Q: What does r²SCAN give for a boron–boron defect pair (BSi–BC) in 3C-SiC (3C polytype, charge +1, C3v symmetry, atom: the defect's B nearest to Si, with 3 Si as neighbours) (remark: a nearby empty level may soften the modes too much; may depend on the cell's size and k-points)?
A: The largest eigenvalue of the on-site force-constant matrix (all other atoms held fixed) is 24.4 eV/Å², the middle eigenvalue of the on-site force-constant matrix with all other atoms held fixed is 18.2 eV/Å² and the self-force constant along the softest principal axis with the rest of the lattice frozen is 4.90 eV/Å².

Q: What does r²SCAN give for a nitrogen–carbon defect pair (NGe–CGe) in α-Ge (at the measured lattice, charge -1, C3v symmetry, atom: the defect's C, with 3 Ge as neighbours) (remark: a nearby empty level may soften the modes too much; the cell may be too small)?
A: The largest eigenvalue of the on-site force-constant matrix (all other atoms held fixed) is 18.3 eV/Å², the middle eigenvalue of the on-site force-constant matrix with all other atoms held fixed is 18.3 eV/Å² and the self-force constant along the softest principal axis with the rest of the lattice frozen is 2.89 eV/Å².

Task: estimate the r²SCAN result for a silicon–beryllium defect pair (SiGa–BeGa) in zinc-blende GaAs (charge 0, Cs symmetry, atom: the defect's Be, with 4 As as neighbours).
Answer: largest eigenvalue of the on-site force-constant matrix (all other atoms held fixed) 7.25 eV/Å², middle eigenvalue of the on-site force-constant matrix with all other atoms held fixed 6.85 eV/Å² and self-force constant along the softest principal axis with the rest of the lattice frozen 5.87 eV/Å²

Q: What does r²SCAN give for N on O's site next to interstitial H in θ-Al2O3 in C2/m (charge 0, at a 3-fold site of O, Cs symmetry, atom: the defect's N, with 1 H and 3 Al as neighbours)?
A: The largest eigenvalue of the on-site force-constant matrix (all other atoms held fixed) is 50.9 eV/Å², the middle eigenvalue of the on-site force-constant matrix with all other atoms held fixed is 31.7 eV/Å² and the self-force constant along the softest principal axis with the rest of the lattice frozen is 18.2 eV/Å².

Task: estimate the r²SCAN result for a vacancy–boron defect pair (VSi–BGe) in zinc-blende SiGe (an ordered alloy, charge +1, C3v symmetry, atom: the defect's B, with 3 Si as neighbours).
Answer: largest eigenvalue of the on-site force-constant matrix (all other atoms held fixed) 15.2 eV/Å², middle eigenvalue of the on-site force-constant matrix with all other atoms held fixed 15.2 eV/Å² and self-force constant along the softest principal axis with the rest of the lattice frozen 5.27 eV/Å²

Q: What does r²SCAN give for a phosphorus–arsenic defect pair (PTe–AsTe) in zinc-blende CdTe in F-43m, cubic (charge +2, C1 symmetry, atom: the defect's P, with 1 As and 3 Cd as neighbours) (remark: the defect has a further local mode, which wasn't calculated)?
A: The largest eigenvalue of the on-site force-constant matrix (all other atoms held fixed) is 10.5 eV/Å², the middle eigenvalue of the on-site force-constant matrix with all other atoms held fixed is 9.25 eV/Å² and the self-force constant along the softest principal axis with the rest of the lattice frozen is 7.72 eV/Å².

Task: estimate the r²SCAN result for an yttrium–carbon defect pair (YHf–CO) in HfZrO4 in Pc, monoclinic (polar orthorhombic phase, Hf and Zr in alternate (001) planes, charge -1, at a 4-fold site of O, C1 symmetry, atom: the defect's C, with 1 O, 2 Zr, 1 Hf and 1 Y as neighbours).
Answer: largest eigenvalue of the on-site force-constant matrix (all other atoms held fixed) 28.4 eV/Å², middle eigenvalue of the on-site force-constant matrix with all other atoms held fixed 15.2 eV/Å² and self-force constant along the softest principal axis with the rest of the lattice frozen 12.3 eV/Å²

Q: What does r²SCAN give for a nitrogen–scandium defect pair (N_i–Sc_Al) in wurtzite AlN in P63mc, hexagonal (charge +1, Cs symmetry, atom: the defect's N, with 1 N, 1 Al and 1 Sc as neighbours)?
A: The largest eigenvalue of the on-site force-constant matrix (all other atoms held fixed) is 75.0 eV/Å², the middle eigenvalue of the on-site force-constant matrix with all other atoms held fixed is 13.9 eV/Å² and the self-force constant along the softest principal axis with the rest of the lattice frozen is 1.34 eV/Å².

Q: What does r²SCAN give for Mg on Sc's site next to N on O's site in cubic Sc2O3 in Ia-3 (charge +3, C1 symmetry, atom: the defect's N, with 2 O and 3 Sc as neighbours)?
A: The largest eigenvalue of the on-site force-constant matrix (all other atoms held fixed) is 43.0 eV/Å², the middle eigenvalue of the on-site force-constant matrix with all other atoms held fixed is 26.7 eV/Å² and the self-force constant along the softest principal axis with the rest of the lattice frozen is 2.97 eV/Å².

Q: What does r²SCAN give for a hydrogen–vacancy defect pair (H_i–V_Y) in bixbyite Y2O3 (charge -2, C1 symmetry, atom: the defect's H, with 1 O as neighbours)?
A: The largest eigenvalue of the on-site force-constant matrix (all other atoms held fixed) is 44.7 eV/Å², the middle eigenvalue of the on-site force-constant matrix with all other atoms held fixed is 2.39 eV/Å², the self-force constant along the softest principal axis with the rest of the lattice frozen is 1.33 eV/Å² and the harmonic zero-point energy difference (H minus D) is 86 meV.